Calculated properties

| formula | space group | system | functional | non-dissociative CH4 adsorption energy with the r2SCAN functional [eV] |
|---|---|---|---|---|
| ScPt3Ge | P4mm | (001) surface | r2SCAN | -0.11 |